Computed values

We ran r2SCAN+rVV10 on In2BiAs (I-42d) and found that its interband ε2 (0.5 eV) is 4.4, its interband ε2 (0.75 eV) is 4.5, its interband ε2 (1 eV) is 5.2, its interband ε2 (1.25 eV) is 7.6, its interband ε2 (1.5 eV) is 17 and its interband ε2 (2 eV) is 14.